vdW-DF-cx gives tetragonal Co1 Cu3 Ti4 in P4mm a computed bandgap energy of 0.00 eV.
MS1 predicts that orthorhombic Al1 Cd2 N1 O2 in Cmc21 has a computed bandgap energy of 1.07 eV.
HSE06 gives tetragonal Al1 Au2 Zn1 in P4/mmm (on the lattice of MgAu2Al) a computed bandgap energy of 0.00 eV.
PBEsol gives orthorhombic Ni1 O4 Pd2 in Cmmm a computed bandgap energy of 0.00 eV.